Calculated properties

1. Mo₃Ba₆O₁₄ [P3, No. 143]: SevenNet-l3i5 (machine-learned potential) (remark: without LO-TO splitting) ω_max(Γ) 818 cm-1
2. HfAl2F8 [C2/m], +1% biaxial strain in the (010) plane: DD-PBE0 calculated lowest direct band-gap energy E_dir 5.853 eV
3. Sn₂TiTaSe₈ [C2/m, No. 12]: hybrid DFT (HSE06) calculated electronic band gap 0.00 eV
4. Y3Te2Se2 [C2/m]: mBEEF heat of formation -1.83 eV atom⁻¹
5. PdPtSi₂ [P2₁/m, No. 11], biaxial ε_∥ = +2.4%, (010) plane: DFT (r2SCAN) calculated electronic band gap 0.00 eV
6. PbBaAsCl [Pmm2, No. 25]: BEEF-vdW (remark: doubtful) average v_F 3.042 10⁵ m/s
7. Be3Hg3SeTe5 [P3m1]: MACE-MPA-0 (machine-learned potential) shear modulus (VRH average) 17.15 GPa, Hill-averaged Young's modulus 45.92 GPa, single-crystal elastic constant C11 68.00 GPa, single-crystal elastic constant C12 34.62 GPa, single-crystal elastic constant C13 30.54 GPa, single-crystal elastic constant C33 105.6 GPa
8. cadmium bromide (CdBr₂) [I4̄2d, No. 122]: GAM conduction-band effective mass 0.37 m_e
9. TaHf₂S₂Se₄ [P3m1, No. 156]: r2SCAN+rVV10 V/N 23.2 A^3/atom
10. NaCdAsO4 [I-4]: SevenNet-0 (machine-learned potential) shear modulus (VRH average) 14.21 GPa, Hill-averaged Young's modulus 37.43 GPa, single-crystal elastic constant C11 49.29 GPa, single-crystal elastic constant C12 27.97 GPa, single-crystal elastic constant C13 27.09 GPa, single-crystal elastic constant C33 45.02 GPa
11. CrV₂NbN₄ [Cmmm, No. 65]: hybrid DFT (HSE06) magnetic moment per atom 0.73 μB/atom
12. MnTiSe₄ [P2/m, No. 10]: rev-vdW-DF2 unit-cell edge length a 5.943 Å, b 3.483 Å, unit-cell edge length c 6.002 Å, density 5.597 g/cm^3, mean nearest-neighbor separation 2.487 Å, conventional unit cell angle β 90.60 degrees
13. GaAl₅Rh₂Y₆Ge₄ [Amm2, No. 38]: DFT (r2SCAN) DOS within ~0.4 eV of E_F 0.284 states/eV per atom
14. A15 Cr₃Ge, uniaxial strain ∥ [111]: -0.5%: mBEEF V/N 11.4 A^3/atom
15. Au5Ge [C2/m]: DFT (PBEsol) DOS within ~0.2 eV of E_F 0.269 states/eV per atom
16. Ag2HfSe3 [C2/m], at 2 GPa: DFT (PBEsol) orientationally averaged effective hole mass (harmonic average) 0.619 m_e